Crystal & Method & Remark & Adsorption Gibbs free energy ΔG$_{ads}$(T, p) at T = 200 °C and p = 10 Pa, harmonic approximation [eV] & Adsorption Gibbs free energy ΔG$_{ads}$(T, p) at T = 300 °C and p = 10 Pa, harmonic approximation [eV] & Adsorption Gibbs free energy ΔG$_{ads}$(T, p) at T = 400 °C and p = 10 Pa, harmonic approximation [eV] \\
\hline
SiH$_4$ on the Si-terminated (111) surface of NiSi$_2$ & rev-vdW-DF2 & this method missed its lab check on binding energies & 0.73 & 0.91 & 1.09 \\
BH$_2$N(CH$_3$)$_2$ on Mo(110) & RPBE//rev-vdW-DF2 & the same calculation in rev-vdW-DF2 missed its lab check on binding energies & -0.01 & 0.27 & 0.55 \\